Simulation summary

At the PBEsol ΔSCF on r2SCAN+rVV10 geometries level, a C atom (in C2H5O3Zn; bonded to 2 H, C and Zn) of the adsorbed product of the step O-ZnEt* + O3 → O-Zn(CH2CH2-OOOH)* (earlier: ZnEt2 binds at O-H and loses Et as C2H6) on hydroxylated (0001) slab of wurtzite ZnO (bridging OH: 5.6 nm⁻²) (adsorbate coverage of 0.92 per nm²) (remark: its lab check passed, but had no case like this; the slab has an unscreened polarization field; the slab's own field lowers the top's lines by roughly 0.2 eV against the substrate's; the product may have lower forms) shows a core-level C 1s binding energy (from the vacuum level of the adsorbate-free surface, calibrated to one measured line) of 287.54 eV.
According to r2SCAN ΔSCF on r2SCAN+rVV10 geometries, a C atom (bonded to 2 H, C and Al; one of 2 alike) of intact adsorbed AlEt3 on bare CoSi2(111), ending in a Si-Co-Si trilayer (coverage 0.91 per nm²) (remark: its lab check passed, but had no case like this; at best metastable, as a reacted form is lower) has a core-level C 1s binding energy (from the Fermi level, calibrated to one measured line) of 282.78 eV.
According to HSE06 ΔSCF on r2SCAN+rVV10 geometries, a C atom (in C3H9Si; bonded to 3 H and Si; C-Si 1.88 Å) of the adsorbed product of the step SiMe3(NMe2) → SiMe3* + NMe2* on bare (111) slab of bixbyite-phase In2O3 (adsorbate coverage of 0.56 per nm²) (remark: its lab check passed, but had no case like this; the product may have lower forms) has a core-level C 1s binding energy (from the vacuum level of the adsorbate-free surface, calibrated to one measured line) of 289.60 eV.
At the r2SCAN ΔSCF on r2SCAN+rVV10 geometries level, a C atom (in C5H16NSi, which has no bond to the surface; bonded to 3 H and Si; C-Si 1.86 Å) of reacted SiMe3(NMe2) (turned into C5H16NSi (with H from the slab, with no bond to the surface)) on hydroxylated anatase TiO2(001), with 4.7 terminal OH per nm² (coverage 0.78 per nm²) (remark: its lab check passed, but had no case like this; the real surface's full reconstruction is left out; other products may be lower) shows a core-level C 1s binding energy (from the vacuum level of the adsorbate-free surface, calibrated to one measured line) of 291.04 eV.
At the RPBE ΔSCF on r2SCAN+rVV10 geometries level, a C atom (bonded to H and 2 C, and to Ti of the surface; one of 3 alike) of intact adsorbed Pt(MeCp)Me3 on bare C54-TiSi2(001) (coverage 0.64 per nm²) (remark: its lab check passed, but had no case like this; the thin slab distorts; the surface is metastable, as it has a lower form; partly dissociated, with a bond stretched by over 18%; at best metastable, as a reacted form is lower) shows a core-level C 1s binding energy (from the Fermi level, calibrated to one measured line) of 284.39 eV.
At the r2SCAN ΔSCF on r2SCAN+rVV10 geometries level, a C atom (in C7H13N2Zr; bonded to 3 H and N; one of 2 alike) of the adsorbed product of the step O-Zr(C5H5)(NMe2)2* + NH3 → O-Zr(C5H5)(NH2)(NMe2)* + HNMe2 (earlier: ZrCp(NMe2)3 binds at O-H and loses NMe2 as HNMe2) on (101) face of alpha-cristobalite SiO2 carrying 4.9 hydroxyls per square nanometre as single silanols (adsorbate coverage of 0.61 per nm²) (remark: its lab check passed, but had no case like this; the product may have lower forms) shows a core-level C 1s binding energy (from the vacuum level of the adsorbate-free surface, calibrated to one measured line) of 291.28 eV.
According to PBEsol ΔSCF on r2SCAN+rVV10 geometries, a C atom (bonded to H and 2 C; one of 3 alike) of intact adsorbed benzaldehyde on bare Cu(111) (coverage 1.14 per nm²) (remark: its lab check passed, but had no case like this) has a core-level C 1s binding energy (from the Fermi level, calibrated to one measured line) of 284.38 eV.
At the HSE06 ΔSCF on r2SCAN+rVV10 geometries level, a C atom (bonded to 3 H and O) of intact adsorbed MeOH on fluorinated monoclinic HfO2(001), with 7.6 bridging F per nm² (coverage 0.95 per nm²) (remark: its lab check passed, but had no case like this; one of several forms of this termination; the surface is metastable, as it has a lower form) shows a core-level C 1s binding energy (from the vacuum level of the adsorbate-free surface, calibrated to one measured line) of 292.54 eV.